Q: What does r2SCAN give for Ag3InLa4 [No. 166]?
A: The first-neighbor distance r(La–Ag) is 3.22 Å and the first-neighbor distance r(La–In) is 3.38 Å.

Q: What does r2SCAN give for Au2CaCuIn3Y2 [No. 38]?
A: The first-neighbor distance r(Cu–In) is 2.70 Å, the first-neighbor distance r(Au–In) is 2.95 Å, the first-neighbor distance r(Y–Au) is 3.02 Å and the first-neighbor distance r(Ca–Au) is 3.07 Å.

Q: What does r2SCAN give for Ba2Mn2N6Pu [No. 166]?
A: The first-neighbor distance r(Mn–N) is 1.69 Å, the first-neighbor distance r(Pu–N) is 2.23 Å and the first-neighbor distance r(Ba–N) is 3.02 Å.

Q: What does r2SCAN give for CoGaLa5 [No. 15]?
A: The first-neighbor distance r(La–Co) is 2.46 Å and the first-neighbor distance r(La–Ga) is 3.10 Å.